Calculated properties

Within r²SCAN on r²SCAN+rVV10 geometries, one Kr atom in Zr2Al2O7 in the amorphous state (at one cell's lowest site, centred 2.19 Å from the nearest atom of the undisturbed glass, closest contact Kr to O 2.61 Å) (remark: not checked against measurements; a learned potential made the glass; bonds of the glass change) is found to have a solution energy E_sol (gas-phase reference, negative = bound) of 2.34 eV. Be_Ir in iridium monosilicide (Pnma) was studied in PBEsol on r²SCAN geometries (remark: not checked against measurements), where its solution energy of Be relative to bulk Be and bulk Ir equals 1.10 eV. Within RPBE on r²SCAN geometries, Bi_Ti in titanium mononitride (Fm-3m) (rich limits set by the pure elements or spontaneous vacancies, ignoring other compounds) (remark: not checked against measurements) is found to have a solution energy of Bi under Ti-rich conditions, relative to bulk Bi of 8.10 eV and a solution energy of Bi under N-rich conditions, relative to bulk Bi of 6.33 eV. Within PBEsol on rescaled r²SCAN geometries, the bound B–vacancy pair, with the vacancy on the V site, in vanadium monocarbide (Fm-3m) (B next to 4 C, host C displaced off the lattice sites, including the vacancy's formation, B taken from B2H6 with release of H2, removed V referred to the pure element) (remark: not checked against measurements; run without spin, though r2SCAN would give the crystal moments) is found to have a solution energy E_sol excluding zero-point energy of 3.42 eV and an energy of solution corrected for zero-point vibrations using r2SCAN frequencies of 3.10 eV. Within HSE06 on r²SCAN geometries, interstitial Fe in organosilicate glass (SiCOH) with a CH3/Si ratio of 2/3 (charge +2, Fermi level at mid-gap, mean over cells' lowest sites) (remark: not checked against measurements; the glass is a bond-switching model) is found to have an E_sol (ref. free Fe atom) of -0.62 eV. Within PBEsol on r²SCAN geometries, Ru_Al in Mo3Al (Pm-3n) (remark: not checked against measurements) is found to have a solution energy of Ru relative to bulk Ru and bulk Al of 1.61 eV. Within r²SCAN on r²SCAN+rVV10 geometries, one H2 molecule in Hf2Si2O5N2 in the amorphous state (at one cell's lowest site, centred 2.58 Å from the nearest atom of the undisturbed glass, closest contact H to O 2.39 Å) (remark: not checked against measurements; a learned potential made the glass) is found to have a solution energy E_sol (gas-phase reference, negative = bound) of 0.11 eV. Within RPBE on r²SCAN geometries, interstitial Si in amorphous Cu50Zr50 (relaxed from the largest voids, mean over sites) (remark: not checked against measurements; a learned potential made the glass) is found to have a heat of solution relative to bulk Si of -1.09 eV and a saddle-point energy of the lowest-barrier hop relative to bulk Si of -0.26 eV. Nb_Ta in tantalum disilicide (P6_222) (rich limits set by the pure elements or spontaneous vacancies, ignoring other compounds) was studied in DFT (r2SCAN) (remark: not checked against measurements), where its solution energy of Nb under Ta-rich conditions, relative to bulk Nb equals -0.24 eV and its solution energy of Nb under Si-rich conditions, relative to bulk Nb equals -1.62 eV. Within DFT (r2SCAN), the bound F–vacancy pair, with the vacancy on the Si site, in vanadium disilicide (P6_222) (F next to 2 V and 4 Si, including the vacancy's formation, F taken from F2 gas, removed Si referred to the pure element) (remark: not checked against measurements) is found to have a solution energy E_sol excluding zero-point energy of 0.51 eV and a solution energy E_sol including zero-point energy of 0.53 eV. Within DD-PBE0 on r²SCAN geometries, an extra W atom in amorphous SiO2 of ordinary density, built by bond switching (charge +2, Fermi level at mid-gap, mean over cells' lowest sites) (remark: not checked against measurements; the glass is a bond-switching model) is found to have an E_sol (ref. free W atom) of -2.05 eV. Within DFT (r2SCAN), Ge on Mo's site in Mo3Si (Pm-3n) (remark: not checked against measurements) is found to have a solution energy of Ge relative to bulk Ge and bulk Mo of 2.21 eV. Within RPBE on r²SCAN geometries, K_Co in cobalt disilicide (Fm-3m) (rich limits set by the pure elements or spontaneous vacancies, ignoring other compounds) (remark: not checked against measurements) is found to have a solution energy of K under Co-rich conditions, relative to bulk K of 6.68 eV and a solution energy of K under Si-rich conditions, relative to bulk K of 5.44 eV. Within DFT (r2SCAN), interstitial Pt in amorphous Ti42Si8N50 (relaxed from the largest voids, mean over sites) (remark: not checked against measurements; a learned potential made the glass; the glass settled further at some sites) is found to have a heat of solution relative to bulk Pt of -0.66 eV. an extra Mg atom in hydrogenated amorphous silicon carbonitride (SiCN:H) with 21% H (charge 0, mean over cells' lowest sites) was studied in r²SCAN+rVV10 on r²SCAN geometries (remark: not checked against measurements; the glass is a bond-switching model; the guest binds to a flaw of the glass in some cells; the glass settled further in some cells), where its heat of solution relative to bulk Mg equals -1.44 eV and its E_sol (ref. free Mg atom) equals -3.26 eV. Within optB86b-vdW on r²SCAN geometries, Os_Zr in zirconium disilicide (Cmcm) (remark: not checked against measurements) is found to have a solution energy of Os relative to bulk Os and bulk Zr of 3.39 eV. interstitial Fe in amorphous HfO2 (charge +2, Fermi level at mid-gap, mean over cells' lowest sites) was studied in DFT (r2SCAN) (remark: not checked against measurements; a learned potential made the glass; the glass settled further in some cells), where its heat of solution relative to bulk Fe equals 0.44 eV and its E_sol (ref. free Fe atom) equals -4.19 eV. A vanadium dopant on a Ta site in Ta4N5 (I4/m) was studied in DFT (r2SCAN) (remark: not checked against measurements), where its solution energy of V relative to bulk V and bulk Ta equals -0.09 eV. Mn on N's site in TaN (P-62m) was studied in optB86b-vdW on r²SCAN geometries (remark: not checked against measurements; may not be converged with the cell's size), where its Mn impurity formation energy, referenced to bulk Mn and N2 equals 6.78 eV. Sn_N in hafnium mononitride (Fm-3m) (rich limits set by the pure elements or spontaneous vacancies, ignoring other compounds) was studied in PBEsol on r²SCAN geometries (remark: not checked against measurements), where its solution energy of Sn under Hf-rich conditions, relative to bulk Sn equals 7.42 eV and its solution energy of Sn under N-rich conditions, relative to bulk Sn equals 9.32 eV. Mn_i in diniobium nitride (P-31m) was studied in RPBE on r²SCAN geometries (remark: not checked against measurements; it pushes an atom of N off its site), where its dissolution energy of Mn, referenced to bulk Mn equals 4.45 eV. Ti_Al in Ta2AlC (P6_3/mmc) was studied in optB86b-vdW on r²SCAN geometries (remark: not checked against measurements), where its solution energy of Ti relative to bulk Ti and bulk Al equals 0.52 eV. Within optB86b-vdW on r²SCAN geometries, Fe_i in tantalum metal (P4_2/mnm) (remark: not checked against measurements) is found to have a dissolution energy of Fe, referenced to bulk Fe of 1.25 eV. an extra W atom in organosilicate glass (SiCOH) with one methyl group to each Si (charge +1, Fermi level at mid-gap, mean over cells' lowest sites) was studied in PBEsol on r²SCAN geometries (remark: not checked against measurements; the glass is a bond-switching model), where its heat of solution relative to bulk W equals 5.73 eV and its E_sol (ref. free W atom) equals -3.42 eV.